Simulation summary

r²SCAN with HSE06 band edges gives the interface between ScGe and Si(110) an E_c − E_F at the interface of 0.272 eV and an E_F − E_v at the interface of 0.847 eV.

r²SCAN+rVV10 with HSE06 band edges gives InP(110) contacted by Ti8C5(01-12) (remark: this method failed a lab check: a barrier's change between two metals on one substrate) an E_c − E_F at the interface of 0.466 eV and an E_F − E_v at the interface of 0.916 eV.

r²SCAN+rVV10 with HSE06 band edges predicts that GeSe(100) contacted by RhSi(100) (remark: this method failed a lab check: a barrier's change between two metals on one substrate) has an E_c − E_F at the interface of 0.716 eV and an E_F − E_v at the interface of 0.615 eV.

r²SCAN+rVV10 with HSE06 band edges predicts that SrAs(10-10) contacted by Ag(100) (remark: this method failed a lab check: a barrier's change between two metals on one substrate) has an E_c − E_F at the interface of -0.0262 eV and an E_F − E_v at the interface of 0.598 eV.

r²SCAN+rVV10 with HSE06 band edges predicts that Zr2N2S(0001) contacted by Mo3Ge(111) (remark: this method failed a lab check: a barrier's change between two metals on one substrate) has an E_c − E_F at the interface of 0.0488 eV and an E_F − E_v at the interface of 1.38 eV.

r²SCAN+rVV10 with HSE06 band edges predicts that Im-3m V(100) on P4/nmm BaZrN2(001) (remark: this method failed a lab check: a barrier's change between two metals on one substrate) has an E_c − E_F at the interface of -0.0751 eV and an E_F − E_v at the interface of 2.06 eV.

r²SCAN+rVV10 with HSE06 band edges predicts that NdCuS2(001) contacted by SrSn(001) (remark: this method failed a lab check: a barrier's change between two metals on one substrate; 4f levels left out) has an E_c − E_F at the interface of 0.484 eV and an E_F − E_v at the interface of 1.59 eV.

r²SCAN+rVV10 with HSE06 band edges predicts that monolayer InSe on Bi(0001) (remark: this method failed a lab check: a barrier's change between two contacts, against spectra) has an E_c − E_F at the interface of 0.231 eV and an E_F − E_v at the interface of 2.18 eV.

r²SCAN+rVV10 with HSE06 band edges gives Fm-3m Rh(110) on Pnnm InS(100) (remark: this method failed a lab check: a barrier's change between two metals on one substrate) an E_c − E_F at the interface of 0.711 eV and an E_F − E_v at the interface of 1.18 eV.

r²SCAN+rVV10 with HSE06 band edges predicts that Pnnm CrB4(001) on P42/mnm TiO2(101) (remark: this method failed a lab check: a barrier's change between two metals on one substrate) has an E_c − E_F at the interface of 0.552 eV and an E_F − E_v at the interface of 2.82 eV.

r²SCAN+rVV10 with HSE06 band edges predicts that Im-3m Ta(111) on P-3m1 La2O2S(0001) (remark: this method failed a lab check: a barrier's change between two metals on one substrate) has an E_c − E_F at the interface of 0.838 eV and an E_F − E_v at the interface of 3.25 eV.

r²SCAN+rVV10 with HSE06 band edges predicts that CaO2H2(0001) contacted by Au(111) (remark: this method failed a lab check: a barrier's change between two metals on one substrate) has an E_c − E_F at the interface of 4.57 eV and an E_F − E_v at the interface of 1.57 eV.

r²SCAN with HSE06 band edges gives the interface between Zr5Si3 and AlGaAs2(001) (remark: this method failed a lab check: a barrier's change between two contacts on one III–V crystal; this method failed a lab check: a barrier's change between two nitrides or other such compounds on Si or Ge) an E_c − E_F at the interface of 0.959 eV and an E_F − E_v at the interface of 0.780 eV.

r²SCAN+rVV10 with HSE06 band edges gives Fm-3m Pt(100) on Pm-3m CsHgF3(100) (remark: this method failed a lab check: a barrier's change between two metals on one substrate) an E_c − E_F at the interface of 0.797 eV and an E_F − E_v at the interface of 1.53 eV.

r²SCAN+rVV10 with HSE06 band edges predicts that MgNb2O6(010) contacted by Al(111) (remark: this method failed a lab check: a barrier's change between two metals on one substrate) has an E_c − E_F at the interface of 0.651 eV and an E_F − E_v at the interface of 4.53 eV.

r²SCAN+rVV10 with HSE06 band edges predicts that Sr3GeO(100) contacted by Re(0001) (remark: this method failed a lab check: a barrier's change between two metals on one substrate) has an E_c − E_F at the interface of 0.722 eV and an E_F − E_v at the interface of -0.0642 eV.

When Au on HfO2 is measured, the Schottky barrier for electrons is 3.7 eV (ALD film on (100) Si, internal photoemission). r²SCAN+rVV10 with HSE06 band edges predicts that Au(111) on HfO2(111) (baddeleyite structure) has an E_c − E_F at the interface of 2.39 eV.

r²SCAN+rVV10 with HSE06 band edges predicts that ScCl3(0001) contacted by Pd(111) (remark: this method failed a lab check: a barrier's change between two metals on one substrate) has an E_c − E_F at the interface of 1.05 eV and an E_F − E_v at the interface of 4.10 eV.

r²SCAN with HSE06 band edges gives the interface between ZrGe2 and SiGe(001) an E_c − E_F at the interface of 0.593 eV and an E_F − E_v at the interface of 0.442 eV.

r²SCAN+rVV10 with HSE06 band edges predicts that CdTe(110) contacted by V3S(110) (remark: this method failed a lab check: a barrier's change between two metals on one substrate) has an E_c − E_F at the interface of 0.147 eV and an E_F − E_v at the interface of 1.14 eV.

When Ag on TiO2 is measured, the Schottky barrier for electrons is 0.9 eV (film, approximate, after annealing at 250 C in air, I-V). r²SCAN+rVV10 with HSE06 band edges predicts that the Ag(111)–TiO2(001) (anatase structure) interface has an E_c − E_F at the interface of 0.142 eV.

r²SCAN+rVV10 with HSE06 band edges gives cubic GaN(110) contacted by Mo2N(101) (remark: this method failed a lab check: a barrier's change between two metals on one substrate) an E_c − E_F at the interface of 0.572 eV and an E_F − E_v at the interface of 2.43 eV.

r²SCAN+rVV10 with HSE06 band edges gives P6/mmm LaCu2(10-10) on Pnma MoO3(100) (remark: this method failed a lab check: a barrier's change between two metals on one substrate) an E_c − E_F at the interface of 0.150 eV and an E_F − E_v at the interface of 3.05 eV.

r²SCAN with HSE06 band edges predicts that the interface between Hf and ZnSe(110) (remark: this method failed a lab check: a barrier's change between two contacts on one III–V crystal; this method failed a lab check: a barrier's change between two nitrides or other such compounds on Si or Ge) has an E_c − E_F at the interface of 0.512 eV and an E_F − E_v at the interface of 1.78 eV.

When Ni on HfO2 is measured, the Schottky barrier for electrons is 3.4 eV (ALD film on (100) Si, internal photoemission). r²SCAN+rVV10 with HSE06 band edges gives the Ni(111)–HfO2(210) (polar orthorhombic hafnia structure) interface an E_c − E_F at the interface of 2.65 eV.

r²SCAN+rVV10 with HSE06 band edges predicts that AgCuS(100) contacted by NiAl(111) (remark: this method failed a lab check: a barrier's change between two metals on one substrate) has an E_c − E_F at the interface of 0.607 eV and an E_F − E_v at the interface of 0.522 eV.

r²SCAN+rVV10 with HSE06 band edges gives Pm-3m FeCo(110) on Fm-3m MgO(100) (remark: this method failed a lab check: a barrier's change between two metals on one substrate) an E_c − E_F at the interface of 3.20 eV and an E_F − E_v at the interface of 3.50 eV.

r²SCAN+rVV10 with HSE06 band edges gives Fm-3m PtSn2(110) on Cc Cu2SiS3(010) (remark: this method failed a lab check: a barrier's change between two metals on one substrate) an E_c − E_F at the interface of 1.70 eV and an E_F − E_v at the interface of 0.805 eV.

r²SCAN+rVV10 with HSE06 band edges gives Rh(111) on HfO2(001) (baddeleyite structure) an E_c − E_F at the interface of 2.16 eV.

r²SCAN+rVV10 with HSE06 band edges gives LiNbO2(0001) contacted by TbHg(110), coincidence cell 2 (remark: this method failed a lab check: a barrier's change between two metals on one substrate; 4f levels left out) an E_c − E_F at the interface of 1.10 eV and an E_F − E_v at the interface of 1.26 eV.

r²SCAN+rVV10 with HSE06 band edges predicts that Y2GeO5(20-1) contacted by Mg(0001) (remark: this method failed a lab check: a barrier's change between two metals on one substrate) has an E_c − E_F at the interface of 1.01 eV and an E_F − E_v at the interface of 4.86 eV.

r²SCAN with HSE06 band edges predicts that W on Ga2AsP(110) (remark: this method failed a lab check: a barrier's change between two contacts on one III–V crystal; this method failed a lab check: a barrier's change between two nitrides or other such compounds on Si or Ge) has an E_c − E_F at the interface of 0.746 eV and an E_F − E_v at the interface of 1.06 eV.